Simulation summary

Compound & Symmetry & Method & Result \\
\hline
ScGaO$_3$ & C2/m & r2SCAN & ρ 4.59 g/cm^3; E$_{compound}$ − E$_{competing}$ phases 0 meV/atom; cohesive energy E$_c$ 6.05 eV atom⁻¹ \\
NiSi3P4 & I-42m & r²SCAN+rVV10 & ΔE$_f$ -0.29 eV atom⁻¹ \\